Computed values

triclinic SnHgS<sub>2</sub>(100) surface (P-1, No. 2), 3.7 Å thick film by LDA -> vacuum work function 5.76 eV
hexagonal Au<sub>3</sub>Ag<sub>2</sub>In<sub>3</sub>(10-11) surface (P6<sub>3</sub>/mcm, No. 193), 11.0 Å thick film by SOGGA -> vacuum work function 4.32 eV
tetragonal CaGa<sub>3</sub>Al(100) surface (I4mm, No. 107), 6.5 Å thick film by r²SCAN -> vacuum work function 4.08 eV
SrCa3Zn (Cm), (010) surface, 4.1 Å film by HSE06 -> vacuum work function 2.61 eV
hexagonal HfMn<sub>2</sub>(10-10) surface (P6<sub>3</sub>/mmc, No. 194), 4.2 Å thick film by r²SCAN (remark: doubtful: the cell isn't fully relaxed) -> vacuum work function 3.90 eV
orthorhombic NiBiTe(110) surface (Pmn2<sub>1</sub>, No. 31), 12.7 Å thick film by MS-B86bl -> vacuum work function 4.32 eV
tetragonal Ba<sub>2</sub>Cu<sub>3</sub>Se<sub>2</sub>O<sub>2</sub>(100) surface (I4/mmm, No. 139), 8.0 Å thick film by vdW-DF2 (remark: doubtful) -> vacuum work function 4.69 eV
hexagonal Hf<sub>4</sub>InGaN<sub>2</sub>(11-20) surface (P-6m2, No. 187), 6.4 Å thick film by GGA-PBEsol -> vacuum work function 3.41 eV
monoclinic Fe<sub>2</sub>Co<sub>3</sub>Ni<sub>4</sub>(100) surface (C2/m, No. 12), 10.0 Å thick film by GGA-PBEsol -> vacuum work function 4.56 eV
Pd6AuZn2, (010) film, about 11 Å thick ({001} on the underlying tetragonal axes), with Cu for the outermost Pd by HSE06 -> vacuum work function 4.22 eV
tetragonal CoTe (P4/nmm, No. 129), 2D slab, 1 monolayer by LDA -> vacuum work function 4.32 eV
hexagonal Fe<sub>7</sub>Co(11-20) surface (P-6m2, No. 187), 6.1 Å thick film by GGA-PBEsol (remark: doubtful) -> vacuum work function 4.21 eV
HfV6Sn6 (P6/mmm), (10-11) surface, 8.3 Å film by r²SCAN -> vacuum work function 4.45 eV
orthorhombic Fr<sub>2</sub>Pd<sub>3</sub>Te<sub>4</sub>(110) surface (Fmmm, No. 69), 8.9 Å thick film by MS0 -> vacuum work function 3.40 eV
hexagonal Ru<sub>3</sub>Ir(11-20) surface (P-6m2, No. 187), 8.1 Å thick film by LDA -> vacuum work function 4.92 eV
tetragonal SrPtZn(100) surface (P4/nmm, No. 129), 4.3 Å thick film by GAM -> vacuum work function 2.68 eV
rhombohedral Au<sub>2</sub>SnSb(11-20) surface (R3m, No. 160), 10.3 Å thick film by vdW-DF-cx -> vacuum work function 4.36 eV
NbCuAl (I4mm), (110) surface, 4.1 Å film by GGA-PBEsol -> vacuum work function 4.48 eV
tetragonal FrAlGe(101) surface (P4/nmm, No. 129), 7.9 Å thick film by r²SCAN -> vacuum work function 1.63 eV
hexagonal Sc<sub>3</sub>CoAl<sub>3</sub>Sn<sub>2</sub>(10-10) surface (P-62m, No. 189), 18.0 Å thick film by LDA -> vacuum work function 4.09 eV
rhombohedral MgYRh<sub>4</sub>Sb<sub>2</sub>(11-20) surface (R-3m, No. 166), 4.4 Å thick film by HSE06 -> vacuum work function 3.50 eV
tetragonal Rh<sub>3</sub>Al(100) surface (I4/mmm, No. 139), 7.6 Å thick film by r²SCAN -> vacuum work function 4.82 eV
Au3Ag6In2, (001) film, about 10 Å thick (on the ordered crystal's own axes), with Cu for the outermost Ag by HISS -> vacuum work function 4.55 eV
cubic LiNbIrAl(110) surface (F-43m, No. 216), 8.6 Å thick film by HISS -> vacuum work function 3.70 eV
rhombohedral ScZrPSe(11-20) surface (R3m, No. 160), 3.7 Å thick film by r2SCAN+rVV10 -> vacuum work function 3.98 eV
MoPt<sub>2</sub>Si<sub>2</sub>Ge, (010) surface slab, ≈9-Å-thick layer with the outermost Si substituted by Sn, indices in the ordered crystal's lattice basis by HSE12s -> vacuum work function 4.45 eV
YPd<sub>2</sub>Sb, (11-20) surface slab, ≈11-Å-thick layer with the outermost Pd substituted by Au, indices in the ordered crystal's lattice basis by GGA-PBEsol -> vacuum work function 4.44 eV
rhombohedral Ta<sub>3</sub>CSe<sub>3</sub> (R-3, No. 148), 2D slab, 1 monolayer by LDA -> vacuum work function 5.08 eV
tetragonal SrRh<sub>2</sub>Al<sub>2</sub>(100) surface (P4/nmm, No. 129), 8.6 Å thick film by v2-sregTM -> vacuum work function 3.72 eV
monoclinic TaMoS<sub>2</sub>Se<sub>2</sub> (P2/m, No. 10), 2D slab, 2 layers thick by HSEsol -> vacuum work function 5.73 eV
tetragonal CaZnGa<sub>3</sub>(100) surface (I4mm, No. 107), 4.1 Å thick film by HSE06 -> vacuum work function 4.05 eV
rhombohedral La<sub>2</sub>PtAl(11-20) surface (R3m, No. 160), 13.6 Å thick film by r²SCAN -> vacuum work function 3.20 eV